Relaxed structures from a DFT study of O on Sb's site at the intrinsic stacking fault on (111) in AlSb (F-43m)

They can include metastable forms, forms that only their symmetry keeps from distorting, and reference structures, such as a clean host or a free molecule. Many lattices were held, and may come from another functional. Learned potentials proposed many of the starting structures, and made any amorphous part.

A periodic cell with the fault and a point defect at one site (96 Al, 1 O and 95 Sb atoms, charge +1), relaxed in r2SCAN:
192
Lattice="13.1117 -7.5701 0 0 15.1401 0 0 0 28.5801" pbc="T T T"
Sb 10.932 -3.815 2.675
Sb 4.374 -0.022 2.661
Sb 8.746 -0.019 2.655
Sb 2.18 3.755 2.675
Sb 6.537 3.754 2.679
Sb 10.926 3.771 2.663
Sb 8.738 7.548 2.661
Sb 0 7.55 2.653
Sb 4.367 7.552 2.655
Sb 2.186 11.341 2.663
Sb 6.575 11.324 2.679
Sb 0 15.121 2.665
Al 6.563 -1.285 3.544
Al 10.929 -1.287 3.543
Al 8.739 2.504 3.544
Al 2.183 6.283 3.543
Al 6.549 6.285 3.544
Al 0 10.072 3.543
Al 4.373 10.074 3.544
Al 0 2.492 3.58
Al 4.352 2.486 3.59
Al 10.925 6.294 3.556
Al 8.761 10.056 3.59
Al 2.187 13.864 3.557
Sb 6.566 -1.298 6.22
Sb 10.928 -1.302 6.221
Sb 8.737 2.493 6.221
Sb 2.184 6.268 6.221
Sb 6.545 6.272 6.22
Sb 10.928 6.277 6.239
Sb 0 10.055 6.221
Sb 4.374 10.063 6.221
Sb 2.184 13.848 6.239
Sb 0 2.474 6.27
Sb 4.327 2.457 6.286
Sb 8.785 10.027 6.285
Al 8.747 -2.568 7.11
Al 6.555 1.226 7.107
Al 10.923 1.222 7.098
Al 0 5.009 7.117
Al 4.365 5.001 7.11
Al 8.734 5.017 7.102
Al 2.189 8.792 7.098
Al 6.557 8.796 7.107
Al 0 12.578 7.107
Al 4.378 12.587 7.102
Al 2.139 1.19 7.236
Al 10.974 8.76 7.236
Sb 8.749 -2.584 9.79
Sb 6.567 1.222 9.784
Sb 10.916 1.2 9.772
Sb 0 5 9.8
Sb 4.362 4.986 9.79
Sb 8.734 5.018 9.777
Sb 2.195 8.77 9.772
Sb 6.544 8.793 9.784
Sb 0 12.518 9.776
Sb 4.377 12.589 9.778
Sb 2.059 1.121 9.962
Sb 11.052 8.691 9.962
Al 4.366 -0.016 10.647
Al 8.745 7.554 10.647
Al 10.932 -3.867 10.658
Al 8.744 -0.056 10.677
Al 2.18 3.703 10.658
Al 6.56 3.748 10.671
Al 10.905 3.72 10.653
Al 0 7.533 10.67
Al 4.368 7.514 10.677
Al 2.207 11.29 10.653
Al 6.551 11.318 10.671
Al -0.001 14.816 11.147
O 13.11 6.821 12.843
Sb 4.435 -0.045 13.343
Sb 10.945 3.834 13.33
Sb 8.676 7.524 13.343
Sb 2.166 11.404 13.329
Sb 6.567 -3.773 13.364
Sb 10.947 -3.72 13.353
Sb 8.773 0.036 13.367
Sb 2.165 3.849 13.353
Sb 6.545 3.797 13.364
Sb 0 7.581 13.36
Sb 4.339 7.605 13.367
Al 0 12.944 13.819
Al 8.725 -2.479 14.292
Al 6.591 1.286 14.292
Al 10.961 1.316 14.272
Al 8.745 5.015 14.287
Al 0 5.093 14.343
Al 4.387 5.091 14.292
Al 2.151 8.887 14.272
Al 6.521 8.856 14.292
Al 4.366 12.585 14.287
Al 2.633 1.509 14.44
Al 10.478 9.08 14.44
Sb 0.001 12.741 16.656
Sb 10.913 -6.264 17.026
Sb 4.374 -2.5 16.961
Sb 8.737 -2.472 16.972
Sb 2.201 1.306 17.026
Sb 6.564 1.299 16.972
Sb 10.94 1.321 16.953
Sb 0.001 5.092 17.007
Sb 4.376 5.098 16.972
Sb 8.739 5.07 16.961
Sb 2.174 8.891 16.953
Sb 6.549 8.869 16.972
Al 10.994 3.878 17.768
Al 2.12 11.448 17.768
Al 0.001 15.12 17.83
Al 6.559 -3.75 17.874
Al 10.915 -3.716 17.894
Al 4.405 0.01 17.881
Al 8.76 0.056 17.868
Al 6.555 3.82 17.874
Al 2.198 3.854 17.894
Al 0.001 7.631 17.872
Al 4.354 7.626 17.868
Al 8.709 7.58 17.881
Sb 6.554 -3.754 20.54
Sb 0.001 0.031 20.507
Sb 4.376 0.023 20.548
Sb 8.749 0.035 20.537
Sb 6.559 3.816 20.541
Sb 10.956 3.831 20.463
Sb 0.001 7.604 20.541
Sb 4.365 7.605 20.537
Sb 8.737 7.594 20.548
Sb 2.158 11.401 20.462
Sb 10.92 -3.754 20.557
Sb 2.193 3.816 20.557
Al 8.733 -5.023 21.44
Al 2.182 -1.242 21.418
Al 6.567 -1.233 21.438
Al 10.93 -1.226 21.441
Al 0.001 2.55 21.425
Al 4.38 2.547 21.44
Al 8.769 2.569 21.398
Al 2.184 6.344 21.441
Al 6.547 6.337 21.438
Al 10.932 6.328 21.418
Al 0.001 10.135 21.414
Al 4.344 10.139 21.398
Sb 8.739 -5.035 24.111
Sb 2.184 -1.251 24.095
Sb 6.562 -1.248 24.111
Sb 10.928 -1.247 24.113
Sb 0.001 2.531 24.1
Sb 4.374 2.535 24.111
Sb 8.754 2.546 24.08
Sb 2.185 6.323 24.113
Sb 6.552 6.323 24.111
Sb 10.929 6.319 24.096
Sb 0.001 10.114 24.09
Sb 4.359 10.116 24.08
Al 10.927 -6.301 24.996
Al 4.372 -2.51 24.998
Al 8.745 -2.514 25.006
Al 2.187 1.269 24.996
Al 6.57 1.28 24.989
Al 10.931 1.281 24.991
Al 0.001 5.053 25.001
Al 4.369 5.056 25.005
Al 8.742 5.06 24.997
Al 6.543 8.85 24.989
Al 2.183 8.851 24.992
Al 0.001 12.629 24.997
Sb 8.746 -2.53 27.681
Sb 2.186 1.254 27.672
Sb 6.562 1.261 27.667
Sb 10.929 1.264 27.667
Sb 0.001 5.037 27.678
Sb 4.367 5.04 27.681
Sb 8.735 5.041 27.677
Sb 2.184 8.834 27.668
Sb 6.551 8.831 27.667
Sb 10.927 8.824 27.672
Sb 0 12.615 27.673
Sb 4.377 12.611 27.677
Al 10.929 -3.798 28.574
Al 4.376 -0.004 28.561
Al 8.746 -0.004 28.559
Al 2.184 3.772 28.574
Al 6.55 3.776 28.577
Al 10.926 3.784 28.565
Al 0.001 7.565 28.556
Al 4.367 7.566 28.559
Al 8.737 7.566 28.561
Al 6.563 11.346 28.577
Al 2.187 11.354 28.565
Al 0.001 15.135 28.567

A periodic cell with the fault and a point defect at one site (96 Al, 1 O and 95 Sb atoms, charge +1), relaxed in r2SCAN:
192
Lattice="13.1117 -7.5701 0 0 15.1401 0 0 0 28.5801" pbc="T T T"
Sb 4.375 -0.001 2.65
Sb 2.188 11.351 2.65
Sb 6.559 -3.787 2.656
Sb 10.927 -3.782 2.662
Sb 0 -0.001 2.657
Sb 8.745 0.001 2.653
Sb 2.186 3.785 2.657
Sb 6.558 3.783 2.657
Sb 10.927 3.784 2.657
Sb 0.002 7.569 2.657
Sb 4.372 7.565 2.653
Sb 8.738 7.567 2.662
Al 8.744 -5.048 3.545
Al 2.19 -1.264 3.53
Al 6.561 -1.262 3.536
Al 0 2.523 3.541
Al 4.372 2.521 3.538
Al 8.743 2.521 3.545
Al 2.188 6.308 3.545
Al 10.927 6.308 3.541
Al 0.002 10.093 3.538
Al 4.373 10.088 3.536
Al 10.929 -1.257 3.55
Al 6.553 6.304 3.55
Sb 8.735 -5.043 6.23
Sb 2.198 -1.269 6.212
Sb 6.564 -1.261 6.214
Sb 10.932 -1.252 6.233
Sb 0.005 2.527 6.226
Sb 4.384 2.526 6.219
Sb 8.744 2.519 6.226
Sb 2.19 6.308 6.226
Sb 6.549 6.299 6.233
Sb 10.925 6.302 6.226
Sb 0.004 10.081 6.219
Sb 4.374 10.086 6.214
Al 10.927 -6.308 7.088
Al 4.386 -2.532 7.096
Al 8.747 -2.516 7.113
Al 2.198 1.257 7.078
Al 6.561 1.255 7.117
Al 10.928 1.272 7.134
Al 4.363 5.04 7.134
Al 8.737 5.04 7.113
Al 0.004 5.054 7.113
Al 2.193 8.83 7.117
Al 6.552 8.823 7.113
Al 0.01 12.608 7.078
Sb 10.891 -6.288 9.805
Sb 4.396 -2.538 9.769
Sb 8.739 -2.509 9.792
Sb 2.265 1.288 9.782
Sb 6.562 1.256 9.794
Sb 10.934 1.285 9.817
Sb 4.355 5.029 9.817
Sb 8.733 5.03 9.793
Sb 0.011 5.062 9.793
Sb 2.193 8.83 9.794
Sb 6.542 8.827 9.792
Sb 0.017 12.535 9.782
Al 0.034 -0.019 10.188
Al 6.571 -3.794 10.694
Al 10.932 -3.747 10.67
Al 4.412 -0.046 10.714
Al 8.751 0.015 10.709
Al 6.546 3.773 10.706
Al 8.711 7.546 10.67
Al 0.006 7.585 10.706
Al 4.363 7.554 10.709
Al 2.246 11.342 10.714
Al 2.161 3.795 10.755
Al 10.906 3.802 10.755
Sb 6.603 -3.813 13.377
Sb 10.952 -3.724 13.36
Sb 4.348 -0.033 13.386
Sb 8.777 0.083 13.394
Sb 2.093 3.5 13.423
Sb 6.565 3.784 13.388
Sb 11.126 4.008 13.422
Sb 4.317 7.497 13.394
Sb 8.701 7.518 13.36
Sb 0.005 7.564 13.388
Sb 2.203 11.391 13.386
O 0.697 -0.403 13.917
Al 4.425 -2.555 14.262
Al 8.744 -2.463 14.293
Al 1.926 0.785 14.271
Al 6.527 1.263 14.288
Al 10.997 1.397 14.275
Al 4.289 4.917 14.276
Al 0.063 5.028 14.302
Al 8.789 5.001 14.302
Al 6.505 8.799 14.293
Al 2.17 8.856 14.288
Al 0.283 13.078 14.272
Al 10.496 -6.06 14.473
Sb 2.165 1.232 16.931
Sb 0.016 12.65 16.932
Sb 4.382 -2.529 16.951
Sb 8.74 -2.509 16.973
Sb 6.539 1.259 16.969
Sb 10.931 1.284 16.958
Sb 4.353 5.032 16.958
Sb 8.737 5.039 16.979
Sb 0.005 5.055 16.978
Sb 2.179 8.848 16.969
Sb 6.543 8.827 16.973
Sb 10.931 -6.311 17.05
Al 2.178 3.757 17.849
Al 10.948 3.806 17.849
Al 6.555 -3.784 17.866
Al 10.927 -3.749 17.885
Al 0.045 -0.025 17.92
Al 4.353 -0.011 17.857
Al 8.74 0.022 17.856
Al 13.109 0.016 17.864
Al 6.541 3.78 17.864
Al 4.351 7.561 17.856
Al 8.711 7.553 17.885
Al 2.187 11.377 17.857
Sb 6.554 -3.784 20.536
Sb 4.362 -0.002 20.531
Sb 8.738 0.009 20.53
Sb 13.108 0.004 20.536
Sb 2.182 3.773 20.525
Sb 6.55 3.786 20.536
Sb 10.935 3.794 20.525
Sb 4.362 7.568 20.53
Sb 2.183 11.363 20.531
Sb 13.094 -7.56 20.578
Sb 10.922 -3.776 20.553
Sb 8.731 7.57 20.553
Al 8.735 -5.043 21.435
Al 13.11 -5.034 21.445
Al 2.182 -1.26 21.436
Al 6.552 -1.257 21.421
Al 10.921 -1.248 21.432
Al 4.368 2.519 21.427
Al 8.745 2.533 21.418
Al 2.179 6.3 21.418
Al 6.542 6.306 21.432
Al 10.914 6.304 21.445
Al 0.002 10.098 21.427
Al 4.365 10.094 21.421
Sb 8.738 -5.045 24.108
Sb 13.108 -5.042 24.116
Sb 2.183 -1.261 24.109
Sb 6.554 -1.26 24.097
Sb 10.923 -1.257 24.106
Sb 4.368 2.522 24.102
Sb 8.742 2.528 24.095
Sb 2.181 6.305 24.095
Sb 6.55 6.308 24.106
Sb 10.92 6.308 24.116
Sb -0.001 10.096 24.102
Sb 4.368 10.093 24.097
Al 10.923 -6.306 25
Al 4.371 -2.524 24.99
Al 8.738 -2.52 24.993
Al 13.109 -2.518 24.998
Al 2.184 1.263 24.996
Al 6.557 1.264 24.986
Al 10.925 1.267 24.992
Al 4.365 5.045 24.992
Al 8.734 5.046 24.998
Al 13.109 5.047 24.996
Al 2.184 8.829 24.986
Al 6.551 8.832 24.993
Sb 10.924 -6.307 27.677
Sb 4.372 -2.525 27.667
Sb 8.74 -2.522 27.669
Sb 13.11 -2.521 27.674
Sb 2.184 1.262 27.672
Sb 6.557 1.262 27.664
Sb 10.927 1.264 27.668
Sb 4.368 5.044 27.668
Sb 8.738 5.046 27.674
Sb 2.185 8.829 27.664
Sb 6.554 8.831 27.67
Sb -0.001 12.617 27.672
Al 6.557 -3.786 28.557
Al 10.925 -3.783 28.562
Al -0.001 0 28.558
Al 4.373 0 28.551
Al 8.742 0.002 28.554
Al 2.184 3.785 28.558
Al 6.554 3.783 28.558
Al 10.925 3.786 28.558
Al 0 7.572 28.558
Al 4.37 7.568 28.554
Al 8.738 7.57 28.562
Al 2.186 11.353 28.551

A periodic cell with the fault and a point defect at one site (96 Al, 1 O and 95 Sb atoms, charge +1), relaxed in r2SCAN:
192
Lattice="13.1117 -7.5701 0 0 15.1401 0 0 0 28.5801" pbc="T T T"
Sb 10.922 -3.782 2.644
Sb 4.373 -0.001 2.649
Sb 2.185 3.789 2.649
Sb 6.56 3.788 2.644
Sb 2.185 11.351 2.644
Sb 6.555 -3.785 2.651
Sb 8.742 0.002 2.65
Sb 10.927 3.785 2.65
Sb -0.001 7.571 2.651
Sb 4.371 7.571 2.65
Sb 8.74 7.572 2.65
Sb 13.109 7.57 2.65
Al 8.739 -5.045 3.54
Al 13.109 -5.044 3.531
Al 6.558 -1.262 3.538
Al 10.924 -1.26 3.54
Al 4.373 2.526 3.53
Al 8.743 2.525 3.54
Al 2.185 6.312 3.538
Al 6.557 6.31 3.54
Al 10.924 6.308 3.538
Al 0 10.092 3.54
Al 4.37 10.092 3.54
Al 2.185 13.876 3.531
Sb 8.735 -5.043 6.221
Sb 13.107 -5.044 6.212
Sb 6.556 -1.262 6.217
Sb 10.92 -1.259 6.221
Sb 4.375 2.526 6.212
Sb 8.747 2.527 6.221
Sb 2.185 6.309 6.217
Sb 6.562 6.312 6.221
Sb 10.925 6.308 6.216
Sb 0 10.086 6.221
Sb 4.369 10.086 6.221
Sb 2.185 13.873 6.212
Al 8.737 -2.521 7.117
Al 13.108 -2.519 7.096
Al 2.185 1.262 7.081
Al 6.561 1.263 7.096
Al 10.926 1.262 7.122
Al 8.744 5.049 7.117
Al 13.109 5.041 7.096
Al 4.374 5.051 7.096
Al 2.185 8.828 7.117
Al 6.555 8.832 7.122
Al 10.92 8.833 7.096
Al 4.372 12.612 7.096
Sb 10.912 -6.301 9.775
Sb 8.73 -2.518 9.8
Sb 13.097 -2.516 9.775
Sb 2.185 1.261 9.773
Sb 6.57 1.269 9.775
Sb 10.926 1.261 9.807
Sb 4.384 5.054 9.775
Sb 8.752 5.052 9.8
Sb 2.185 8.819 9.8
Sb 6.556 8.831 9.807
Sb 0 12.6 9.775
Sb 4.37 12.6 9.775
Al 4.39 -0.012 10.627
Al 2.185 3.806 10.628
Al 13.093 7.559 10.627
Al 10.919 -3.782 10.677
Al 8.738 0.004 10.707
Al 13.109 -0.006 10.707
Al 6.563 3.788 10.677
Al 10.932 3.784 10.707
Al 4.373 7.564 10.707
Al 8.744 7.575 10.707
Al 2.185 11.346 10.677
Al 6.55 11.354 10.707
Sb 4.443 -0.043 13.337
Sb 2.185 3.868 13.337
Sb 13.039 7.527 13.337
Sb 10.904 -3.773 13.366
Sb 8.726 0.016 13.404
Sb 13.105 -0.023 13.404
Sb 6.579 3.797 13.366
Sb 10.949 3.789 13.404
Sb 4.377 7.547 13.404
Sb 8.757 7.586 13.404
Sb 2.185 11.327 13.366
Sb 6.534 11.359 13.404
Al 2.185 1.26 13.567
Al 10.928 -6.265 14.316
Al 8.721 -2.513 14.29
Al 13.074 -2.548 14.316
Al 6.554 1.305 14.315
Al 10.926 1.261 14.302
Al 4.408 5.021 14.315
Al 8.762 5.058 14.289
Al 2.185 8.807 14.29
Al 6.556 8.83 14.302
Al 0.04 12.595 14.316
Al 4.331 12.595 14.316
Sb 11.164 -6.307 16.995
Sb 8.723 -2.513 16.971
Sb 4.252 -2.321 16.995
Sb 6.321 1.264 16.994
Sb 10.927 1.262 16.987
Sb 0.117 4.84 16.995
Sb 4.255 4.84 16.995
Sb 8.761 5.057 16.97
Sb 2.186 8.809 16.971
Sb 6.557 8.831 16.987
Sb 0.121 12.821 16.995
O 2.186 1.26 17.66
Al 6.477 -3.707 17.85
Al 8.633 0.03 17.85
Al 0.029 7.46 17.85
Al 4.343 7.46 17.85
Al 10.926 -3.784 17.857
Al 0.521 0.3 17.898
Al 3.853 0.3 17.896
Al 2.186 3.184 17.897
Al 6.559 3.786 17.856
Al 11.008 3.865 17.85
Al 8.851 7.6 17.85
Al 2.186 11.353 17.857
Sb 10.933 -3.788 20.533
Sb 0.061 0.035 20.529
Sb 4.312 0.035 20.527
Sb 8.728 0.013 20.518
Sb 13.109 -0.019 20.518
Sb 2.187 3.715 20.527
Sb 6.552 3.782 20.532
Sb 10.946 3.791 20.518
Sb 4.375 7.551 20.518
Sb 8.756 7.583 20.518
Sb 2.186 11.361 20.533
Sb 6.539 11.362 20.518
Al 8.738 -5.034 21.413
Al 10.915 -1.264 21.413
Al 6.532 -1.247 21.375
Al 8.746 2.536 21.413
Al 2.187 6.279 21.375
Al 6.569 6.306 21.413
Al 10.952 6.323 21.375
Al 0.01 10.084 21.413
Al 4.363 10.084 21.413
Al 13.108 -5.043 21.48
Al 4.377 2.526 21.479
Al 2.187 13.873 21.48
Sb 8.735 -5.04 24.088
Sb 13.107 -5.043 24.138
Sb 10.919 -1.257 24.088
Sb 6.537 -1.249 24.061
Sb 4.377 2.527 24.138
Sb 8.749 2.53 24.088
Sb 2.186 6.286 24.061
Sb 6.565 6.313 24.088
Sb 10.947 6.321 24.062
Sb 0.002 10.086 24.088
Sb 4.37 10.085 24.088
Sb 2.186 13.873 24.138
Al 8.726 -2.513 24.967
Al 13.107 -2.512 24.991
Al 2.186 1.263 25.011
Al 6.569 1.262 24.991
Al 10.927 1.263 24.985
Al 13.106 5.038 24.991
Al 4.377 5.058 24.991
Al 8.758 5.057 24.967
Al 2.186 8.814 24.967
Al 6.557 8.833 24.985
Al 10.916 8.832 24.991
Al 4.378 12.608 24.991
Sb 8.734 -2.518 27.648
Sb 8.749 5.052 27.647
Sb 2.185 8.825 27.648
Sb 4.375 -2.526 27.664
Sb 2.185 1.263 27.68
Sb 6.562 1.261 27.664
Sb 10.927 1.263 27.661
Sb 13.108 5.044 27.664
Sb -0.001 5.053 27.664
Sb 4.372 5.053 27.664
Sb 6.556 8.833 27.661
Sb 10.921 8.831 27.664
Al 10.921 -3.78 28.543
Al 6.563 3.79 28.543
Al 2.186 11.349 28.543
Al 6.559 -3.786 28.554
Al 4.375 -0.001 28.553
Al 8.744 0 28.554
Al 2.186 3.791 28.553
Al 10.924 3.784 28.554
Al 0 7.574 28.554
Al 4.371 7.575 28.554
Al 8.738 7.57 28.553
Al 13.108 7.569 28.554

A periodic cell with the fault and a point defect at one site (96 Al, 1 O and 95 Sb atoms, charge +1), relaxed in r2SCAN:
192
Lattice="13.1117 -7.5701 0 0 15.1401 0 0 0 28.5801" pbc="T T T"
Sb 10.921 -3.785 2.647
Sb 2.184 11.348 2.647
Sb 4.366 -0.006 2.663
Sb 8.74 -0.007 2.666
Sb 2.18 3.782 2.663
Sb 6.549 3.779 2.662
Sb 10.924 3.783 2.668
Sb -0.001 7.574 2.668
Sb 4.365 7.57 2.666
Sb 8.74 7.567 2.668
Sb 13.11 7.567 2.656
Sb 6.56 11.35 2.668
Al 8.75 -5.051 3.566
Al 13.105 -5.048 3.551
Al 6.554 -1.265 3.558
Al 10.931 -1.267 3.56
Al 4.365 2.519 3.558
Al 8.736 2.518 3.557
Al 2.183 6.306 3.558
Al 6.551 6.304 3.557
Al 10.929 6.308 3.559
Al 0.002 10.101 3.566
Al 4.37 10.097 3.56
Al 2.182 13.871 3.551
Sb 2.194 -1.259 6.237
Sb 6.565 -1.261 6.239
Sb 10.947 -1.263 6.245
Sb 0.007 2.528 6.237
Sb 4.377 2.526 6.241
Sb 8.743 2.521 6.24
Sb 2.191 6.315 6.239
Sb 6.556 6.31 6.24
Sb 10.94 6.315 6.241
Sb 4.381 10.11 6.245
Sb 8.771 -5.052 6.253
Sb 0.011 10.12 6.253
Al 8.755 -2.522 7.124
Al 2.191 1.264 7.123
Al 6.557 1.258 7.138
Al 10.94 1.268 7.12
Al 4.369 5.048 7.138
Al 8.752 5.052 7.114
Al 2.195 8.842 7.124
Al 6.57 8.839 7.12
Al 10.959 -6.315 7.167
Al 4.38 -2.505 7.151
Al 0.021 5.044 7.151
Al 0.011 12.647 7.167
Sb 4.38 -2.485 9.842
Sb 8.76 -2.517 9.801
Sb 2.202 1.272 9.814
Sb 6.559 1.263 9.824
Sb 10.952 1.274 9.798
Sb 0.038 5.036 9.842
Sb 4.374 5.049 9.824
Sb 8.767 5.062 9.789
Sb 2.2 8.845 9.801
Sb 6.579 8.848 9.798
Sb 10.988 -6.319 9.866
Sb 0.021 12.676 9.866
Al 6.568 -3.767 10.699
Al 10.941 -3.78 10.705
Al 8.764 0.011 10.683
Al 6.584 3.801 10.672
Al 10.949 3.8 10.695
Al 0.021 7.572 10.699
Al 4.391 7.585 10.683
Al 8.765 7.582 10.695
Al 2.197 11.365 10.705
Al 4.361 0.043 10.769
Al 2.218 3.755 10.769
Al 0.083 0.048 10.868
Sb 6.568 -3.756 13.389
Sb 10.941 -3.783 13.393
Sb 8.789 0.012 13.369
Sb 6.591 3.806 13.351
Sb 10.952 3.811 13.385
Sb 0.03 7.568 13.389
Sb 4.404 7.607 13.369
Sb 8.775 7.581 13.385
Sb 2.193 11.369 13.393
Sb 4.381 0.055 13.501
Sb 2.237 3.769 13.501
Sb 0.209 0.122 13.645
Al 10.973 -6.315 14.27
Al 4.372 -2.508 14.289
Al 8.759 -2.506 14.277
Al 6.625 1.294 14.258
Al 10.963 1.275 14.275
Al 0.013 5.042 14.289
Al 4.432 5.092 14.259
Al 8.76 5.059 14.274
Al 2.208 8.841 14.277
Al 6.584 8.859 14.275
Al 0.016 12.662 14.27
Al 2.437 1.409 14.834
O 2.794 1.615 16.716
Sb 6.529 1.31 16.934
Sb 4.398 5.001 16.934
Sb 8.724 -2.536 16.962
Sb 4.251 -2.299 16.956
Sb 10.925 1.164 16.96
Sb 0.132 4.833 16.955
Sb 13.096 4.943 16.956
Sb 8.762 5.06 16.962
Sb 2.165 8.825 16.962
Sb 6.469 8.882 16.96
Sb 10.828 8.872 16.956
Al 4.068 0.424 17.547
Al 2.399 3.313 17.547
Al 6.46 -3.685 17.844
Al 0.037 7.439 17.844
Al 10.937 -3.759 17.885
Al 8.684 -0.022 17.862
Al 10.888 3.695 17.878
Al 6.593 3.808 17.863
Al 4.322 7.534 17.862
Al 8.643 7.584 17.878
Al 2.212 11.353 17.885
Al 12.561 7.254 18.065
Sb 4.24 0.075 20.304
Sb 2.184 3.636 20.304
Sb 10.889 -3.794 20.544
Sb 13.083 -0.052 20.51
Sb 8.689 -0.013 20.526
Sb 10.894 3.741 20.545
Sb 6.526 3.769 20.536
Sb 4.333 7.533 20.526
Sb 8.686 7.565 20.545
Sb 2.158 11.328 20.544
Sb 6.495 11.357 20.51
Sb 13.061 7.541 20.61
Al 6.437 -1.229 21.307
Al 2.154 6.19 21.307
Al 13.098 -5.032 21.392
Al 10.881 -1.271 21.43
Al 4.33 2.501 21.415
Al 8.697 2.501 21.442
Al 13.089 2.477 21.421
Al 6.514 6.283 21.442
Al 4.339 10.06 21.43
Al 8.689 10.098 21.421
Al 2.19 13.861 21.392
Al 10.84 6.259 21.454
Sb 6.486 -1.253 24.013
Sb 2.158 6.243 24.013
Sb 13.099 -5.059 24.072
Sb 10.895 -1.272 24.1
Sb 4.345 2.508 24.087
Sb 8.715 2.505 24.112
Sb 13.091 2.493 24.093
Sb 6.527 6.294 24.112
Sb 10.893 6.289 24.119
Sb 4.346 10.07 24.1
Sb 8.705 10.09 24.093
Sb 2.168 13.873 24.072
Al 8.681 -2.513 24.952
Al 13.088 -2.539 24.98
Al 2.166 1.25 24.988
Al 6.523 1.242 24.986
Al 10.903 1.248 25.003
Al 4.338 5.028 24.986
Al 8.706 5.026 25.012
Al 13.099 5.026 24.974
Al 2.164 8.774 24.952
Al 6.532 8.818 25.003
Al 10.903 8.83 24.974
Al 4.346 12.603 24.98
Sb 8.711 -2.523 27.639
Sb 2.172 8.803 27.639
Sb 13.097 -2.531 27.659
Sb 6.537 1.247 27.665
Sb 2.17 1.252 27.665
Sb 10.913 1.252 27.678
Sb 4.35 5.036 27.665
Sb 8.725 5.036 27.684
Sb 13.101 5.036 27.655
Sb 6.542 8.823 27.678
Sb 10.913 8.826 27.655
Sb 4.358 12.606 27.659
Al 10.903 -3.786 28.541
Al 2.174 11.333 28.541
Al 4.354 -0.012 28.564
Al 8.725 -0.01 28.565
Al 13.101 -0.01 28.567
Al 2.168 3.775 28.564
Al 6.536 3.772 28.562
Al 10.918 3.777 28.567
Al 4.355 7.559 28.565
Al 8.731 7.565 28.567
Al 13.098 7.561 28.556
Al 6.544 11.349 28.567
